Calculated properties

Task: estimate the rev-vdW-DF2//r2SCAN+rVV10 result for the reaction Al* + In(CH3)3(g) → [1 In in Al's place]* + Al(CH3)3(g) at a top Al atom (originally bonded to 3 O) on pristine α-Al2O3(0001) (A = 1.37 nm² per surface cell) (remark: not checked against measurements).
Answer: conversion reaction energy 3.16 eV

Q: What does HSE06-D3(BJ)//r2SCAN+rVV10 give for the reaction Cu* + TiF4(g) → [1 Ti in Cu's place, with 2 F adsorbed]* + CuF2(g) at a top Cu atom (originally bonded to 3 O) on pristine CuO(111) surface (A = 1.39 nm² per surface cell) (remark: not checked against measurements; r2SCAN+rVV10 distorts this crystal's cell)?
A: The conversion reaction energy is 0.95 eV.